{"formula": "Ge5Si4Sn", "sg": "#160", "case": "under biaxial strain of -3% in the (0001) plane", "xc": "LDA", "D(E) averaged from about 0.2 eV below to about 0.2 eV above E_F [states/eV per atom]": 0.101}
{"formula": "ScLiF4", "sg": "R-3m", "xc": "PET-MAD-S 1.6+D3(BJ) (machine-learned potential)", "elastic stiffness constant C44 [GPa]": 43.20, "Voigt-Reuss-Hill Poisson ratio ν_VRH": 0.295, "longitudinal sound velocity v_l (polycrystalline) [km/s]": 5.973, "shear sound speed (polycrystalline) [km/s]": 3.219, "Debye temperature Θ_D from the average sound velocity [K]": 483.6}
{"formula": "MnO6Sr2Ti", "sg": "#225", "xc": "SevenNet-0 (machine-learned potential)", "remark": "not the ground state", "bulk modulus [GPa]": 130}
{"formula": "PdPt3Ge2Si2", "sg": "Pm", "xc": "PBEsol", "D(E) averaged from about 0.2 eV below to about 0.2 eV above E_F [states/eV per atom]": 0.262}
{"formula": "Cu3O4Zn", "sg": "#65", "xc": "PBE", "D(E) averaged from about 0.2 eV below to about 0.2 eV above E_F [states/eV per atom]": 0.864, "maximum spin magnetic moment on a single atom [Bohr magnetons]": 0.000}
{"formula": "Li2NbO6Ta", "sg": "#123", "xc": "PBE", "remark": "doubtful", "hole effective mass (harmonic mean over directions) [mₑ]": 1.832}
{"formula": "2H-CuInO2", "sg": "P63/mmc", "case": "-3.6% biaxial strain in the (0001) plane", "xc": "GW (G0W0@PBE)", "calculated electronic band gap [eV]": 1.50}
{"formula": "Ca3SeSi", "sg": "#74", "case": "under biaxial strain of -3% in the (001) plane", "xc": "r2SCAN", "frequency of the lowest Γ-point optical mode (negative values denote imaginary frequencies) [cm⁻¹]": -68.75}